Computed values

| compound | space group | system | method | remark | result |
|---|---|---|---|---|---|
| amorphous In-Ga oxide (In:Ga = 1:5) | - | O atom (bonded to 3 Ga; 2.82 Å from the defect) at an O vacancy (charge +2; the missing O was bonded to 3 Ga; nearest metals Ga at 2.0 Å, Ga at 2.0 Å, Ga at 2.3 Å, Ga at 2.8 Å and Ga at 3.0 Å) | DFT (r2SCAN) | such values missed their lab check; a learned potential made the glass | ¹⁷O quadrupolar coupling constant C_Q 4.70 MHz; quadrupolar asymmetry 0.65 |
| MoS₂ (4 layers, AbA BcB CaC BcB from bottom to top) | - | sites labeled bottom to top, uppercase for anions and lowercase for cations | optB86b-vdW | not checked against measurements; this method probably binds layers somewhat too strongly | E_b per interface 25.22 meV/Å² |
| amorphous Al2O3 with 7.2 OH per nm² | - | Al atom (in C2H6Al; bonded to 2 C, and to 2 O of the surface) of the adsorbed product of the step O-H* + AlMe3 → O-AlMe2* + CH4, coverage 0.90 per nm² | r2SCAN ΔSCF on r2SCAN+rVV10 geometries | its lab check passed, but had no case like this; one small patch, and a learned potential made the glass; the surface is metastable, as it has a lower form; the product may have lower forms | Al 2p3/2 BE shift from the substrate signal -0.59 eV; initial-state Al 2p3/2 chemical shift referenced to the substrate signal -0.76 eV; relaxation contribution to the Al 2p3/2 chemical shift with respect to the substrate peak 0.17 eV |
| diamond-cubic Ge | No. 227 | Nb_Ge center, expt. lattice, Q = -1, S = 1, quasi-Td local symmetry | DD-PBE0 on HSE06 geometries | - | total net spin on germanium atoms 0.50 electrons; total net spin on niobium atoms 1.50 electrons |
| W/o-Hf₀.₅Zr₀.₅O₂/W stack in short circuit ((001)-oriented Pca2_1 film, (110)-oriented metal) | - | 8 cation planes thick, ordered alloy, bcc W strained to fit the film, abrupt single-domain model, polarization counted from cubic fluorite, polarized from bottom to top, with one added O atom in the bottom electrode, one per 79 Å², neutral cell, planes counted from the interface that the polarization points away from | r2SCAN+rVV10 | not checked against measurements; the added atom left the layer that it was put in | g(E_F) for cation layer 7 0.0080 per eV per cation; g(E_F) for cation layer 8 0.21 per eV per cation |
| MoO₂Br₂* → MoOBr₂* + O* on the Si-terminated Mo₅Si₃(110) surface | - | - | harmonic transition-state theory on rev-vdW-DF2 | this method missed its lab check on barriers; it probably has a faster way to split | decadic logarithm of the forward rate coefficient in s⁻¹ at 200 °C 9.0; decadic logarithm of the forward rate coefficient in s⁻¹ at 300 °C 9.7; decadic logarithm of the forward rate coefficient in s⁻¹ at 400 °C 10.2; log10 of the reverse reaction rate per site in s⁻¹ at unit coverages and 300 °C 0.6; log10 of the probability of reaction per surface impingement from the gas at 300 °C 0.0 |
| clean Mo(110) surface | - | band of the symmetric C-H stretch of CH3 bonded to Al (one mode per cell) at the reacting site after the step AlMe3 → AlMe2* + Me*, lateral cell size 1.1 nm² | r2SCAN+rVV10 | the product may have lower forms | bond length averaged over the stretching bonds 1.095 angstrom; Cartesian interatomic force constant along the bond 29.9 eV/Å² |
| amorphous indium gallium zinc oxide with an atomic ratio of In:Ga:Zn = 1:2:1 | - | O atom (bonded to 2 In and 1 Ga at 1.79 to 2.25 Å), non-defective cell, melt-quench realization 5 | DFT (r2SCAN) | such values missed their lab check; a learned potential made the glass | ¹⁷O quadrupolar coupling constant C_Q 4.72 MHz; quadrupolar asymmetry 0.79 |